Calculations on Ga2ZrSi in Cmcm with r2SCAN yield a shear modulus G of 40 GPa and a modulus of elasticity of 106 GPa.
With r2SCAN+rVV10, we obtain for SnSr3O in R-3m a shear modulus G of 35 GPa and a modulus of elasticity of 83 GPa.
With r2SCAN+U, we obtain for In2MnO4 in Fd-3m a shear modulus G of 55 GPa and a modulus of elasticity of 147 GPa.
Calculations on Si33C31 in Pm with r2SCAN yield a shear modulus G of 191 GPa and a modulus of elasticity of 444 GPa.
With r2SCAN, we obtain for Ir3Re in P63/mmc a shear modulus G of 173 GPa and a modulus of elasticity of 454 GPa.
Calculations on Mn9Al in P21 with r2SCAN yield a shear modulus G of 66 GPa and a modulus of elasticity of 153 GPa.
Calculations on GeSi8C9 in I-4m2 with r2SCAN+rVV10 yield a shear modulus G of 198 GPa and a modulus of elasticity of 459 GPa.
Calculations on Mn3Co2As5 in P63/mmc with r2SCAN yield a shear modulus G of 55 GPa and a modulus of elasticity of 140 GPa.
Calculations on Nb2InC in R-3m with PBEsol yield a shear modulus G of 76 GPa and a modulus of elasticity of 198 GPa.
With r2SCAN+rVV10, we obtain for InGe4SbTe6 in P-3m1 a shear modulus G of 30 GPa and a modulus of elasticity of 73 GPa.
With r2SCAN+rVV10, we obtain for Sn3Hg4PbLi8Te16 in P-4m2 a shear modulus G of 11 GPa and a modulus of elasticity of 28 GPa.
Calculations on WBeN2 in P63mc with r2SCAN yield a shear modulus G of 195 GPa and a modulus of elasticity of 483 GPa.